{"formula": "1T-TiTe2", "sg": "P-3m1", "case": "sheet, 3 layers", "xc": "r²SCAN+D3(BJ)", "density of states within about 0.2 eV of the Fermi level [states/eV per atom]": 0.399}
{"formula": "rhombohedral silver thallium oxide AgTlO2", "sg": "R-3m", "xc": "GGA-PBEsol", "calculated band gap [eV]": 0.00}